First-principles data

[a collision-limit estimate on ωB97M(2)//PBE0-D3(BJ)] the gas-phase reaction MoCl5(thf) → MoCl5 + THF, thf: tetrahydrofuran (remark: not checked against measurements): upper-limit estimate of log10(k∞ / s⁻¹) at T = 200 °C = 8.9, upper-limit estimate of log10(k∞ / s⁻¹) at T = 300 °C = 10.6, upper-limit estimate of log10(k∞ / s⁻¹) at T = 400 °C = 11.8